the Nb-Ta compound NbTa4 (space group I4/mmm) (cell parameters taken from NbW4) was studied in DFT (r2SCAN), where its c-axis resistivity scaling figure of merit (ρ0λ) equals 4.770 10⁻¹⁶ Ω m².

the Ca-Cd-Al compound Ca3Cd2Al (space group P4/mmm) (cell parameters taken from Ca3Mg2Al) was studied in DFT (PBEsol), where its c-axis resistivity scaling figure of merit (ρ0λ) equals 12.73 10⁻¹⁶ Ω m².

TiPtAuZn (space group I-4m2) was studied in DFT (r2SCAN), where its c-axis resistivity scaling figure of merit (ρ0λ) equals 9.850 10⁻¹⁶ Ω m².

the Y-Ta-Ru compound YTa2Ru3 (space group P4/mmm) was studied in DFT (r2SCAN), where its c-axis resistivity scaling figure of merit (ρ0λ) equals 9.863 10⁻¹⁶ Ω m².

the Zn-Al compound Zn3Al (space group P-6m2) was studied in DFT (r2SCAN), where its c-axis resistivity scaling figure of merit (ρ0λ) equals 5.537 10⁻¹⁶ Ω m².

the Zr-Zn-Al compound Zr2ZnAl (space group I4/mmm) was studied in DFT (r2SCAN), where its c-axis resistivity scaling figure of merit (ρ0λ) equals 27.98 10⁻¹⁶ Ω m².

Within DFT (r2SCAN), the Ag-Sc-Zr compound AgSc4Zr (space group P4/mmm) (cell parameters taken from MgSc4Zr) is found to have a c-axis resistivity scaling figure of merit (ρ0λ) of 22.30 10⁻¹⁶ Ω m².

the La-Cu-Zn compound LaCu2Zn3 (space group P6/mmm) was studied in DFT (r2SCAN), where its c-axis resistivity scaling figure of merit (ρ0λ) equals 11.12 10⁻¹⁶ Ω m².

the Zr-W-Mo compound Zr2WMo3 (space group R-3m) was studied in DFT (r2SCAN), where its c-axis resistivity scaling figure of merit (ρ0λ) equals 13.23 10⁻¹⁶ Ω m².

the Cu-Au-In-Sn compound Cu3AuInSn (space group P3m1) was studied in DFT (PBEsol), where its c-axis resistivity scaling figure of merit (ρ0λ) equals 12.07 10⁻¹⁶ Ω m².

the Cd-Zn-Sn compound CdZnSn (space group P63mc) was studied in DFT (PBEsol), where its c-axis resistivity scaling figure of merit (ρ0λ) equals 10.94 10⁻¹⁶ Ω m².

NbNiGe (niobium nickel germanide) (space group I4/mmm) was studied in DFT (r2SCAN), where its c-axis resistivity scaling figure of merit (ρ0λ) equals 11.21 10⁻¹⁶ Ω m².